Computed values

1. ScZrCdZn (P4mm): PBEsol product of resistivity and electron mean free path in the ab plane 20.41 10⁻¹⁶ Ω m², ρλ along the c-axis 17.24 10⁻¹⁶ Ω m²
2. La$_{2}$PSe (R-3m): r2SCAN product of resistivity and electron mean free path in the ab plane 19.78 10⁻¹⁶ Ω m², ρλ along the c-axis 23.38 10⁻¹⁶ Ω m²
3. ZrNbCN (R3m): r2SCAN product of resistivity and electron mean free path in the ab plane 8.000 10⁻¹⁶ Ω m², ρλ along the c-axis 14.20 10⁻¹⁶ Ω m²
4. fcc Ir (Fm-3m), +1.6% biaxial strain in the (111) plane, other dimensions held: vdW-DF2 product of resistivity and electron mean free path in the ab plane 3.951 10⁻¹⁶ Ω m², ρλ along the c-axis 4.086 10⁻¹⁶ Ω m², elastic strain energy 15.14 meV/atom, average in-plane stress (tensile positive) 9.214 GPa
5. Ru$_{2}$GeAl (P4/mmm), at the lattice parameters of Ru$_{2}$GeSn: PBEsol product of resistivity and electron mean free path in the ab plane 8.438 10⁻¹⁶ Ω m², ρλ along the c-axis 9.801 10⁻¹⁶ Ω m²
6. Ru$_{3}$WSi$_{2}$ (P4/mmm): PBEsol product of resistivity and electron mean free path in the ab plane 8.522 10⁻¹⁶ Ω m², ρλ along the c-axis 26.49 10⁻¹⁶ Ω m², Poisson's ratio (Voigt–Reuss–Hill average) 0.297, polycrystalline longitudinal sound velocity 6.498 km s⁻¹, transverse sound velocity v$_{t}$ of the polycrystalline aggregate 3.491 km s⁻¹, Debye characteristic temperature from elastic data 493.6 K
7. NiIr$_{3}$ (P-6m2): r2SCAN product of resistivity and electron mean free path in the ab plane 5.522 10⁻¹⁶ Ω m², ρλ along the c-axis 4.114 10⁻¹⁶ Ω m²
8. RuNbSi (I4mm): AM05 product of resistivity and electron mean free path in the ab plane 10.12 10⁻¹⁶ Ω m², ρλ along the c-axis 12.85 10⁻¹⁶ Ω m²
9. LuBaTe$_{2}$ (R-3m), at the lattice parameters of BaLaTe$_{2}$: PBEsol product of resistivity and electron mean free path in the ab plane 21.73 10⁻¹⁶ Ω m², ρλ along the c-axis 28.21 10⁻¹⁶ Ω m²
10. NiPt$_{2}$Ba (R-3m): r2SCAN product of resistivity and electron mean free path in the ab plane 8.192 10⁻¹⁶ Ω m², ρλ along the c-axis 131.7 10⁻¹⁶ Ω m²
11. Sc2SbS (R-3m): SOGGA product of resistivity and electron mean free path in the ab plane 12.74 10⁻¹⁶ Ω m², ρλ along the c-axis 35.25 10⁻¹⁶ Ω m²
12. LuAuSi (P63mc): PBEsol product of resistivity and electron mean free path in the ab plane 54.63 10⁻¹⁶ Ω m², ρλ along the c-axis 118.7 10⁻¹⁶ Ω m², Poisson's ratio (Voigt–Reuss–Hill average) 0.285, polycrystalline longitudinal sound velocity 4.081 km s⁻¹, transverse sound velocity v$_{t}$ of the polycrystalline aggregate 2.238 km s⁻¹, Debye characteristic temperature from elastic data 280.1 K
13. GaTiLu (P4/nmm): PBEsol product of resistivity and electron mean free path in the ab plane 15.19 10⁻¹⁶ Ω m², ρλ along the c-axis 20.59 10⁻¹⁶ Ω m², Poisson's ratio (Voigt–Reuss–Hill average) 0.290, polycrystalline longitudinal sound velocity 4.187 km s⁻¹, transverse sound velocity v$_{t}$ of the polycrystalline aggregate 2.276 km s⁻¹, Debye characteristic temperature from elastic data 279.2 K
14. fcc Ca (Fm-3m), +3% uniaxial strain along [111]: WC product of resistivity and electron mean free path in the ab plane 11.69 10⁻¹⁶ Ω m², ρλ along the c-axis 13.13 10⁻¹⁶ Ω m²
15. ZnCo$_{2}$Ge$_{2}$ (P-3m1): PBEsol product of resistivity and electron mean free path in the ab plane 8.152 10⁻¹⁶ Ω m², ρλ along the c-axis 20.49 10⁻¹⁶ Ω m², Poisson's ratio (Voigt–Reuss–Hill average) 0.313, polycrystalline longitudinal sound velocity 5.450 km s⁻¹, transverse sound velocity v$_{t}$ of the polycrystalline aggregate 2.843 km s⁻¹, Debye characteristic temperature from elastic data 401.6 K
16. InLa$_{2}$Ca (P4/mmm): r2SCAN product of resistivity and electron mean free path in the ab plane 14.60 10⁻¹⁶ Ω m², ρλ along the c-axis 29.93 10⁻¹⁶ Ω m²